Calculations on neutral V_Zn (site 1 of 2) in Hf5CuZn4 [P4/mmm] (periodic cell with 40 atoms) with PBEsol yield an average DOS within approximately ±0.4 eV of the Fermi level of 0.760 states/eV per atom.
Calculations on Cu3SbSe4 [I-42m] with HSE06 yield an average DOS within approximately ±0.4 eV of the Fermi level of 0.135 states/eV per atom.